{"formula": "non-polar orthorhombic (Pbcn) HfO2 with Y on 6.25% of the cation sites and Nb on 6.25% of the cation sites", "case": "clamped to the polar phase's (001) plane at 0% biaxial strain, in its own lowest orientation, one quasi-random Hf28Y2Nb2O64 cell", "xc": "r2SCAN+rVV10", "remark": "not checked against measurements", "relative energy with respect to the ferroelectric Pca2_1 film [meV per formula unit]": 79.3}
{"formula": "HfO2/SiO2 on s-Si0.75Ge0.25(001) (pseudomorphic to Si)", "case": "O atom (bonded to 2 Si at 1.64 Å with an angle of 138°; 2.5 Å from the defect's centre; 0.1 Å into the Si0.75Ge0.25 from the Si0.75Ge0.25/SiO2 interface at the channel's lower face) at interstitial H (charge 0; spin moment 1 μB; 1.4 Å into the amorphous SiO2 from the Si0.75Ge0.25/SiO2 interface at the channel's lower face) in a stack", "xc": "r2SCAN ΔSCF on HSE06 geometries", "remark": "atoms' shifts narrowly missed their lab check; one small model of the interface; the alloy is an ordered stand-in; the mean of any spin-split line", "ΔEB(O 1s) relative to the same atom in the defect-free system [eV]": 0.02}